At the DFT (PBEsol) level, HgMg₃Se₃Te [P3m1] shows a min. optical phonon freq. at Γ (imag. as negative) of 22.59 cm⁻¹.